First-principles data

monoclinic CuAlTe₂ (copper aluminum telluride) (No. 6) was studied in r²SCAN+rVV10, where its intralayer electron effective mass equals 0.55 mₑ, its density of states effective mass for electrons equals 0.67 mₑ, its electron effective density of states (Nc) at 300 K equals 1.4e+19 per cm³, its ΔE to next CB equals 0.45 eV, its effective mass of a hole (m*_h) equals 0.41 mₑ and its in-plane hole effective mass equals 0.33 mₑ. triclinic silver ruthenium chloride (AgRuCl₄) (No. 2) was studied in r²SCAN+rVV10, where its intralayer electron effective mass equals 2.8 mₑ, its density of states effective mass for electrons equals 4.6 mₑ, its electron effective density of states (Nc) at 300 K equals 2.5e+20 per cm³, its ΔE to next CB (same spin) equals 1.16 eV, its effective mass of a hole (m*_h) equals 3.0 mₑ and its in-plane hole effective mass equals 2.0 mₑ. monoclinic InSCl (No. 14) was studied in r²SCAN+rVV10, where its intralayer electron effective mass equals 0.35 mₑ, its density of states effective mass for electrons equals 0.36 mₑ, its electron effective density of states (Nc) at 300 K equals 5.5e+18 per cm³, its ΔE to next CB equals 0.00 eV, its effective mass of a hole (m*_h) equals 2.7 mₑ and its in-plane hole effective mass equals 6.6 mₑ. triclinic CuICl (No. 2) was studied in r²SCAN+rVV10, where its intralayer electron effective mass equals 1.2 mₑ, its density of states effective mass for electrons equals 4.9 mₑ, its electron effective density of states (Nc) at 300 K equals 2.7e+20 per cm³, its ΔE to next CB (same spin) equals 0.10 eV, its effective mass of a hole (m*_h) equals 2.4 mₑ and its in-plane hole effective mass equals 2.9 mₑ. Within r²SCAN+U+rVV10, triclinic magnesium nickel cobalt oxide (MgNiCo₅O₁₂) (No. 1) is found to have an intralayer electron effective mass of 8.7 mₑ, a density of states effective mass for electrons of 9.4 mₑ, an electron effective density of states (Nc) at 300 K of 7.2e+20 per cm³, a ΔE to next CB (same spin) of 0.09 eV, an effective mass of a hole (m*_h) of 6.2 mₑ and an in-plane hole effective mass of 4.3 mₑ. Within r²SCAN+rVV10, Na2H2P2O6·6H2O (C2/c) is found to have an intralayer electron effective mass of 0.74 mₑ, a density of states effective mass for electrons of 0.83 mₑ, an electron effective density of states (Nc) at 300 K of 1.9e+19 per cm³, a ΔE to next CB of 0.48 eV, an effective mass of a hole (m*_h) of 4.7 mₑ and an in-plane hole effective mass of 16 mₑ. CeCl6F2 (P-1) was studied in r²SCAN+rVV10, where its intralayer electron effective mass equals 23 mₑ, its density of states effective mass for electrons equals 25 mₑ, its electron effective density of states (Nc) at 300 K equals 3.2e+21 per cm³, its ΔE to next CB equals 0.02 eV, its effective mass of a hole (m*_h) equals 5.4 mₑ and its in-plane hole effective mass equals 3.6 mₑ. Within r²SCAN+rVV10, monoclinic potassium neptunium iodide (KNpI₆) (No. 12) is found to have an intralayer electron effective mass of 12 mₑ, a density of states effective mass for electrons of 3.9 mₑ, an electron effective density of states (Nc) at 300 K of 1.9e+20 per cm³, a ΔE to next CB (same spin) of 0.02 eV, an effective mass of a hole (m*_h) of 1.4 mₑ and an in-plane hole effective mass of 3.1 mₑ. Within r²SCAN+rVV10, monoclinic GeH₂I₂ (No. 12) is found to have an intralayer electron effective mass of 0.26 mₑ, a density of states effective mass for electrons of 0.59 mₑ, an electron effective density of states (Nc) at 300 K of 1.1e+19 per cm³, a ΔE to next CB of 0.37 eV, an effective mass of a hole (m*_h) of 1.3 mₑ and an in-plane hole effective mass of 0.89 mₑ. monoclinic CoSCl (No. 12) was studied in r²SCAN+rVV10, where its intralayer electron effective mass equals 0.65 mₑ, its density of states effective mass for electrons equals 1.4 mₑ, its electron effective density of states (Nc) at 300 K equals 4e+19 per cm³, its ΔE to next CB equals 0.34 eV, its effective mass of a hole (m*_h) equals 3.1 mₑ and its in-plane hole effective mass equals 3.3 mₑ. orthorhombic SnGe₂Te₂Se (No. 36) was studied in r²SCAN+rVV10, where its intralayer electron effective mass equals 0.66 mₑ, its density of states effective mass for electrons equals 0.99 mₑ, its electron effective density of states (Nc) at 300 K equals 2.5e+19 per cm³, its ΔE to next CB equals 0.00 eV, its effective mass of a hole (m*_h) equals 0.56 mₑ and its in-plane hole effective mass equals 0.56 mₑ. triclinic ZrSe₂Br₂ (No. 2) was studied in r²SCAN+rVV10, where its intralayer electron effective mass equals 3.8 mₑ, its density of states effective mass for electrons equals 5.5 mₑ, its electron effective density of states (Nc) at 300 K equals 3.3e+20 per cm³, its ΔE to next CB equals 0.41 eV, its effective mass of a hole (m*_h) equals 1.9 mₑ and its in-plane hole effective mass equals 2.3 mₑ. monoclinic C₁₃H₈CuN₇S (No. 11) was studied in r²SCAN+rVV10, where its intralayer electron effective mass equals 28 mₑ, its density of states effective mass for electrons equals 15 mₑ, its electron effective density of states (Nc) at 300 K equals 1.4e+21 per cm³, its ΔE to next CB equals 0.00 eV, its effective mass of a hole (m*_h) equals 1.7 mₑ and its in-plane hole effective mass equals 1.2 mₑ. monoclinic lithium lead vanadium oxide (LiPbVO₄) (No. 11) was studied in r²SCAN+rVV10, where its intralayer electron effective mass equals 2.1 mₑ, its density of states effective mass for electrons equals 2.8 mₑ, its electron effective density of states (Nc) at 300 K equals 1.2e+20 per cm³, its ΔE to next CB equals 0.09 eV, its effective mass of a hole (m*_h) equals 3.3 mₑ and its in-plane hole effective mass equals 4.5 mₑ. Within r²SCAN+rVV10, triclinic C₁₆H₂₄Mn₂N₂O₁₀ (No. 2) is found to have an intralayer electron effective mass of 3.1 mₑ, a density of states effective mass for electrons of 4.4 mₑ, an electron effective density of states (Nc) at 300 K of 2.3e+20 per cm³, a ΔE to next CB (same spin) of 0.04 eV, an effective mass of a hole (m*_h) of 6.9 mₑ and an in-plane hole effective mass of 4.6 mₑ. Within r²SCAN+rVV10, orthorhombic Ge₂O₃(SO₄) (No. 31) is found to have an intralayer electron effective mass of 0.47 mₑ, a density of states effective mass for electrons of 0.57 mₑ, an electron effective density of states (Nc) at 300 K of 1.1e+19 per cm³, a ΔE to next CB of 1.74 eV, an effective mass of a hole (m*_h) of 21 mₑ and an in-plane hole effective mass of 25 mₑ.